Simulation summary

Ni7Cd in Fm-3m was studied in r2SCAN (remark: doubtful), where its Voigt–Reuss–Hill shear modulus equals 82.84 GPa, its VRH Young's modulus equals 216.6 GPa, its C11 equals 250.7 GPa, its C12 equals 155.1 GPa, its C44 equals 119.7 GPa and its Poisson's ratio (Hill) equals 0.307. Within PBEsol+DMFT, CoTe in I4/m is found to have a largest persistent d-electron local moment in the paramagnet of 0.270 μB, a maximum equal-time d-shell moment of 1.407 μB and a mass enhancement factor of 1.571. BiInCuCo₃ in P3m1 was studied in PBEsol, where its near-Fermi-level density of states (DOS, window half-width ≈ 0.2 eV) equals 0.828 states/eV per atom, its degree of spin polarisation around E_F equals 7.63 % and its largest atomic spin magnetic moment equals 0.548 μB. Within MACE-MPA-0 (machine-learned potential), ZrCdSi₂O₇ in C2 (uniaxial [100] strain of -4.5%) is found to have an E_strained − E_unstrained of 13.38 meV/atom and an axial stress under uniaxial loading (tensile positive) of -7.391 GPa. Within HSE06, CuAg3Hg2Si2S8 in P1 (at 1.5 GPa) is found to have a V/N of 21.3 Å³ per atom. CaTl2Bi2 in P63/mmc was studied in r2SCAN, where its near-Fermi-level density of states (DOS, window half-width ≈ 0.2 eV) equals 0.235 states/eV per atom. TiMnFePt in F-43m (+0.75% biaxial strain in the (001) plane) was studied in rVV10, where its μ_orb of the most magnetic element equals 0.037 μB, its E_strained − E_unstrained equals 0.637 meV/atom and its half-trace of the in-plane stress tensor (compression negative) equals 1.035 GPa. PtCoFe₂ in I4/mmm was studied in PET-OMat-S (machine-learned potential), where its K_0 equals 131 GPa. Within vdW-DF, SnS₂ in R-3m ((10-10) in-plane biaxial strain of +1.5%, no out-of-plane cell relaxation) is found to have a m_e* of 0.58 mₑ. Within GFN1-xTB (tight binding), RuCu7 in Fm-3m (remark: without LO-TO splitting) is found to have a highest optical phonon frequency at Γ of 167 cm⁻¹. Ag₂Rb₅KBr₄ in C2/m was studied in r2SCAN, where its m_e* equals 0.69 mₑ. Within HSE06, TaLuO₄ in Cmc2₁ (uniaxial [001] strain of +3%) is found to have a computed E_g of 5.05 eV. stannite ZnCu₂GeTe₄ (+0.5% (110) biaxial strain) was studied in HSE06, where its computed E_g equals 0.32 eV. ordered Ta₀.₅Nb₀.₅B₂ in P6/mmm was studied in PET-OMat-S (machine-learned potential), where its V/N equals 9.3 Å³ per atom. Mn2Ta2CSi2 in I4/mmm was studied in r2SCAN (remark: doubtful; without LO-TO splitting), where its highest optical phonon frequency at Γ equals 785 cm⁻¹. Within PBEsol, RhHf in P4/mmm (at the lattice parameters of TiRh) is found to have a C13 of 336.9 GPa, a C33 of 427.9 GPa, a C44 of 96.24 GPa, a Poisson's ratio (Hill) of 0.408, a speed of sound (longitudinal, polycrystalline) of 5.226 km s⁻¹ and a polycrystalline transverse sound velocity of 2.060 km s⁻¹. Zr2Ir3CuSi4 in P-4m2 (+3% biaxial strain in the (001) plane) was studied in PBEsol, where its V/N equals 15.6 Å³ per atom. LaSb in Pm-3m (at the lattice parameters of LaAs) was studied in HSE12s, where its near-Fermi-level density of states (DOS, window half-width ≈ 0.2 eV) equals 0.574 states/eV per atom and its average band velocity magnitude at E_F equals 4.795 10⁵ m/s. Within vdW-DF3-opt1, Sr₂Pb₂Mg₂P₂BiSb in Cm is found to have a computed E_g of 0.40 eV. SnAu₅ in R32 (-4.5% (11-20) biaxial strain) was studied in LDA, where its near-Fermi-level density of states (DOS, window half-width ≈ 0.2 eV) equals 0.301 states/eV per atom. Within EAM (force field), TiCoNi2 in P4/mmm (+2% biaxial strain in the (001) plane) is found to have an E_strained − E_unstrained of 3.535 meV/atom and a half-trace of the in-plane stress tensor (compression negative) of 2.104 GPa. Within LDA, wurtzite GaAs in P6₃mc (-1.5% (11-20) biaxial strain) is found to have a computed E_g of 0.59 eV. In experiments on GaAs (phase not stated), the band gap is 1.43 eV (low-temperature grown). Ni₇PdPtMn₃ in Pmmm (external pressure of 6 GPa) was studied in PBEsol, where its near-Fermi-level density of states (DOS, window half-width ≈ 0.4 eV) equals 1.078 states/eV per atom, its degree of spin polarisation around E_F equals 10.20 % and its largest atomic spin magnetic moment equals 3.136 μB. Within LDA, Ti4MoSi3 in Cmmm is found to have a near-Fermi-level density of states (DOS, window half-width ≈ 0.2 eV) of 0.907 states/eV per atom.